First-principles data

Boltzmann equation in PET-MAD, on a structure that the potential relaxed and DFT didn't predicts that Cs4MgBi2 in Pbca (temperature: 300) has an off-diagonal fraction κ_OD/κ_L at 300 K (phonon Boltzmann transport, MLFF) of 39.99 %, a 4-phonon scattering normalised by total scattering for heat-transporting modes at 300 K (phonon Boltzmann equation, MLFF) of 15.8 %, a Λ_50 at 300 K (phonon BTE, MLIP) of 9.1 nm, a lattice thermal conductivity along the a axis at 300 K from the Boltzmann transport equation with a machine learning interatomic potential of 0.21 W m-1 K-1, a MLIP-based phonon thermal conductivity in the b direction at 300 K from Boltzmann transport theory of 0.24 W m-1 K-1 and a lattice thermal conductivity along [001] at 300 K obtained by solving the BTE with MLIP force constants of 0.26 W m-1 K-1. Boltzmann equation in PET-MAD, on a structure that the potential relaxed and DFT didn't gives Mg3Cd2ZnAs4 in Pbca (temperature: 300) an off-diagonal fraction κ_OD/κ_L at 300 K (phonon Boltzmann transport, MLFF) of 34.96 %, a 4-phonon scattering normalised by total scattering for heat-transporting modes at 300 K (phonon Boltzmann equation, MLFF) of 9.3 %, a Λ_50 at 300 K (phonon BTE, MLIP) of 41.5 nm, a lattice thermal conductivity along the a axis at 300 K from the Boltzmann transport equation with a machine learning interatomic potential of 0.74 W m-1 K-1, a MLIP-based phonon thermal conductivity in the b direction at 300 K from Boltzmann transport theory of 0.78 W m-1 K-1 and a lattice thermal conductivity along [001] at 300 K obtained by solving the BTE with MLIP force constants of 0.84 W m-1 K-1. Boltzmann equation in PET-MAD, on a structure that the potential relaxed and DFT didn't predicts that orthorhombic BaAl2Ge2 in Pnma (temperature: 300) has an off-diagonal fraction κ_OD/κ_L at 300 K (phonon Boltzmann transport, MLFF) of 2.74 %, a 4-phonon scattering normalised by total scattering for heat-transporting modes at 300 K (phonon Boltzmann equation, MLFF) of 7.7 %, a Λ_50 at 300 K (phonon BTE, MLIP) of 28.8 nm, a lattice thermal conductivity along the a axis at 300 K from the Boltzmann transport equation with a machine learning interatomic potential of 3.31 W m-1 K-1, a MLIP-based phonon thermal conductivity in the b direction at 300 K from Boltzmann transport theory of 6.50 W m-1 K-1 and a lattice thermal conductivity along [001] at 300 K obtained by solving the BTE with MLIP force constants of 2.94 W m-1 K-1. Boltzmann equation in PET-OMat, on a structure that the potential relaxed and DFT didn't gives cubic MnRh2O4 in Fd-3m (temperature: 300) an off-diagonal fraction κ_OD/κ_L at 300 K (phonon Boltzmann transport, MLFF) of 1.11 %, a 4-phonon scattering normalised by total scattering for heat-transporting modes at 300 K (phonon Boltzmann equation, MLFF) of 6.5 %, a Λ_50 at 300 K (phonon BTE, MLIP) of 90.7 nm, a lattice thermal conductivity along the a axis at 300 K from the Boltzmann transport equation with a machine learning interatomic potential of 32.35 W m-1 K-1, a MLIP-based phonon thermal conductivity in the b direction at 300 K from Boltzmann transport theory of 32.35 W m-1 K-1 and a lattice thermal conductivity along [001] at 300 K obtained by solving the BTE with MLIP force constants of 32.35 W m-1 K-1. Boltzmann equation in PET-MAD, on a structure that the potential relaxed and DFT didn't predicts that monoclinic Ca2Pb3O8 in C2/m (temperature: 300) has an off-diagonal fraction κ_OD/κ_L at 300 K (phonon Boltzmann transport, MLFF) of 4.33 %, a 4-phonon scattering normalised by total scattering for heat-transporting modes at 300 K (phonon Boltzmann equation, MLFF) of 4.4 %, a Λ_50 at 300 K (phonon BTE, MLIP) of 63.1 nm, a lattice thermal conductivity along the a axis at 300 K from the Boltzmann transport equation with a machine learning interatomic potential of 4.78 W m-1 K-1, a MLIP-based phonon thermal conductivity in the b direction at 300 K from Boltzmann transport theory of 6.91 W m-1 K-1 and a lattice thermal conductivity along [001] at 300 K obtained by solving the BTE with MLIP force constants of 6.36 W m-1 K-1. Boltzmann equation in PET-MAD, on a structure that the potential relaxed and DFT didn't gives tetragonal OsGaAl in I4mm (temperature: 300) an off-diagonal fraction κ_OD/κ_L at 300 K (phonon Boltzmann transport, MLFF) of 0.00 %, a 4-phonon scattering normalised by total scattering for heat-transporting modes at 300 K (phonon Boltzmann equation, MLFF) of 6.0 %, a Λ_50 at 300 K (phonon BTE, MLIP) of 45.9 nm, a lattice thermal conductivity along the a axis at 300 K from the Boltzmann transport equation with a machine learning interatomic potential of 18.08 W m-1 K-1, a MLIP-based phonon thermal conductivity in the b direction at 300 K from Boltzmann transport theory of 18.08 W m-1 K-1 and a lattice thermal conductivity along [001] at 300 K obtained by solving the BTE with MLIP force constants of 16.85 W m-1 K-1. Boltzmann equation in PET-MAD, on a structure that the potential relaxed and DFT didn't predicts that SrCa3S4 in Pm-3m (temperature: 300) has an off-diagonal fraction κ_OD/κ_L at 300 K (phonon Boltzmann transport, MLFF) of 2.05 %, a 4-phonon scattering normalised by total scattering for heat-transporting modes at 300 K (phonon Boltzmann equation, MLFF) of 12.3 %, a Λ_50 at 300 K (phonon BTE, MLIP) of 29.0 nm, a lattice thermal conductivity along the a axis at 300 K from the Boltzmann transport equation with a machine learning interatomic potential of 11.15 W m-1 K-1, a MLIP-based phonon thermal conductivity in the b direction at 300 K from Boltzmann transport theory of 11.15 W m-1 K-1 and a lattice thermal conductivity along [001] at 300 K obtained by solving the BTE with MLIP force constants of 11.15 W m-1 K-1. Boltzmann equation in PET-MAD, on a structure that the potential relaxed and DFT didn't gives tetragonal Be2SiO4 (beryllium silicate) in I-42d (temperature: 300) an off-diagonal fraction κ_OD/κ_L at 300 K (phonon Boltzmann transport, MLFF) of 0.93 %, a 4-phonon scattering normalised by total scattering for heat-transporting modes at 300 K (phonon Boltzmann equation, MLFF) of 1.9 %, a Λ_50 at 300 K (phonon BTE, MLIP) of 126.1 nm, a lattice thermal conductivity along the a axis at 300 K from the Boltzmann transport equation with a machine learning interatomic potential of 89.63 W m-1 K-1, a MLIP-based phonon thermal conductivity in the b direction at 300 K from Boltzmann transport theory of 89.63 W m-1 K-1 and a lattice thermal conductivity along [001] at 300 K obtained by solving the BTE with MLIP force constants of 88.56 W m-1 K-1. Boltzmann equation in PET-MAD, on a structure that the potential relaxed and DFT didn't gives NaV3O8 in P21/m (temperature: 300) an off-diagonal fraction κ_OD/κ_L at 300 K (phonon Boltzmann transport, MLFF) of 19.22 %, a 4-phonon scattering normalised by total scattering for heat-transporting modes at 300 K (phonon Boltzmann equation, MLFF) of 10.9 %, a Λ_50 at 300 K (phonon BTE, MLIP) of 6.0 nm, a lattice thermal conductivity along the a axis at 300 K from the Boltzmann transport equation with a machine learning interatomic potential of 0.97 W m-1 K-1, a MLIP-based phonon thermal conductivity in the b direction at 300 K from Boltzmann transport theory of 5.43 W m-1 K-1 and a lattice thermal conductivity along [001] at 300 K obtained by solving the BTE with MLIP force constants of 1.88 W m-1 K-1. Boltzmann equation in PET-OMat, on a structure that the potential relaxed and DFT didn't predicts that CsGdO2 in P63/mmc (temperature: 300) has an off-diagonal fraction κ_OD/κ_L at 300 K (phonon Boltzmann transport, MLFF) of 5.00 %, a 4-phonon scattering normalised by total scattering for heat-transporting modes at 300 K (phonon Boltzmann equation, MLFF) of 11.4 %, a Λ_50 at 300 K (phonon BTE, MLIP) of 15.6 nm, a lattice thermal conductivity along the a axis at 300 K from the Boltzmann transport equation with a machine learning interatomic potential of 4.59 W m-1 K-1, a MLIP-based phonon thermal conductivity in the b direction at 300 K from Boltzmann transport theory of 4.59 W m-1 K-1 and a lattice thermal conductivity along [001] at 300 K obtained by solving the BTE with MLIP force constants of 2.61 W m-1 K-1. Boltzmann equation in PET-MAD, on a structure that the potential relaxed and DFT didn't gives tetragonal LiGaGe2N4 in I-42m (temperature: 300) an off-diagonal fraction κ_OD/κ_L at 300 K (phonon Boltzmann transport, MLFF) of 0.42 %, a 4-phonon scattering normalised by total scattering for heat-transporting modes at 300 K (phonon Boltzmann equation, MLFF) of 1.7 %, a Λ_50 at 300 K (phonon BTE, MLIP) of 198.2 nm, a lattice thermal conductivity along the a axis at 300 K from the Boltzmann transport equation with a machine learning interatomic potential of 74.52 W m-1 K-1, a MLIP-based phonon thermal conductivity in the b direction at 300 K from Boltzmann transport theory of 74.52 W m-1 K-1 and a lattice thermal conductivity along [001] at 300 K obtained by solving the BTE with MLIP force constants of 69.48 W m-1 K-1. Boltzmann equation in PET-OMat, on a structure that the potential relaxed and DFT didn't predicts that rhombohedral TlNdTe2 in R-3m (temperature: 300) has an off-diagonal fraction κ_OD/κ_L at 300 K (phonon Boltzmann transport, MLFF) of 10.66 %, a 4-phonon scattering normalised by total scattering for heat-transporting modes at 300 K (phonon Boltzmann equation, MLFF) of 23.5 %, a Λ_50 at 300 K (phonon BTE, MLIP) of 9.6 nm, a lattice thermal conductivity along the a axis at 300 K from the Boltzmann transport equation with a machine learning interatomic potential of 0.75 W m-1 K-1, a MLIP-based phonon thermal conductivity in the b direction at 300 K from Boltzmann transport theory of 0.75 W m-1 K-1 and a lattice thermal conductivity along [001] at 300 K obtained by solving the BTE with MLIP force constants of 0.60 W m-1 K-1.